Crystal & Space group & Case & Method & Result \\
\hline
Na$_4$Y$_2$ScInS$_8$ & C2/m & in the Na$_4$Y$_2$ScInSe$_8$ lattice & r²SCAN & hole mass (harmonic mean over directions) 0.634 m_e \\
MnS6F2 & C2/m & spins alternating (110) planes & rev-vdW-DF2 & volume 18.5 Å³ per atom \\
VWB4 & Pmmm & +1% uniaxial strain along [100] & r2SCAN+SOC & volume 8.3 Å³ per atom \\
TlInF$_6$ & R$\bar{3}$ & - & TASK & calculated band gap 4.44 eV \\
Ti$_4$InCN$_2$ & P$\bar{6}$m2 & in the Ti$_4$AlCN$_2$ lattice & r²SCAN & mean distance to the nearest neighbour 2.190 Å; mean distance from the In site to its 12 nearest neighbours 2.942 Å \\
Pb2CSn & Ama2 & - & WC & density of states within about 0.2 eV of the Fermi level 0.336 states/eV per atom \\
LaClAt$_2$ & R3m & - & HSE06+D3 & mean electron effective mass 0.70 electron masses \\
CuRhF$_6$ & P$\bar{3}$1c & - & GGA-PBEsol & formation energy -1.52 eV per atom \\
TaNbW$_6$ & P4/mmm & (001) in-plane biaxial strain of +2% & PBEsol+DMFT & largest lasting moment of a d shell in the paramagnet 0.077 μB; largest instantaneous moment of a d shell 1.695 μB; mass enhancement of the quasiparticles 1.008 \\
cubic perovskite LaAlO$_3$ & - & (001) in-plane biaxial strain of -1% & r²SCAN & energy relative to the unstrained cell 2.983 meV/atom; mean in-plane stress, positive in tension -4.214 GPa \\
V$_5$IrSi$_2$ & P$\bar{4}$m2 & - & GGA-PBEsol & density of states within about 0.2 eV of the Fermi level 0.648 states/eV per atom \\
CuIn2PSe2 & I-4m2 & - & HISS & calculated band gap 1.20 eV \\
Ti$_3$Pt$_5$ & P2/m & - & r²SCAN & formation energy -0.94 eV per atom \\
CaCdO$_2$ & P4/mmm & - & MACE-MPA-0 (machine-learned potential) & shear modulus (Hill average) 56.13 GPa; Young's modulus (Hill average) 142.8 GPa; elastic constant C11 184.9 GPa; elastic constant C12 66.62 GPa; elastic constant C13 65.95 GPa; elastic constant C33 175.8 GPa \\
MoReS$_2$Te$_2$ & Cm & [001], [010] shear strain component = +3.6% & r²SCAN & density of states within about 0.4 eV of the Fermi level 0.236 states/eV per atom \\
Ni$_3$AuZn & C2/c & - & PET-OMat-S (machine-learned potential) & lowest optical phonon at the zone centre (negative if imaginary) 65.64 cm⁻¹ \\